Calculated properties

Formula  Symmetry  Case  Method  Strain along the (0001) plane normal [%]
InGaO₃  R3c  ε_biax = +3% in the (0001) plane  DFT (PBE)  -2.267
LiNaS₂  P6₃/mmc  ε_biax = +1.5% in the (0001) plane  DFT (PBE)  -0.664
NbScPS₂  R3m  ε_biax = -0.5% in the (0001) plane  PBE+D3(BJ)  0.309
Si₂CGe  P3m1  ε_biax = +0.5% in the (0001) plane  DFT (PBEsol)  -0.275
VZrS₄  P3̄m1  ε_biax = +0.5% in the (0001) plane  PBE+D3(BJ)  -0.191
BiSb3Te6  R3m  -3% biaxial strain in the (0001) plane  PBE+D3(BJ)  3.228
CdZnSn2O6  R3  +1% biaxial strain in the (0001) plane  DFT (PBEsol)  -1.008
ZnMgO₂  P3m1  ε_biax = -1% in the (0001) plane  DFT (PBE)  1.004
SnGeTe₂  R3̄m  ε_biax = +0.8% in the (0001) plane  r2SCAN meta-GGA  -0.641
ZnBeSeTe  P3m1  ε_biax = +1.5% in the (0001) plane  DFT (PBEsol)  -0.708
LuYSe₂F₂  R3̄m  ε_biax = +1.6% in the (0001) plane  DFT (PBE)  -0.740
GeBiSbTe₄  R3m  ε_biax = +1% in the (0001) plane  DFT (PBEsol)  -1.045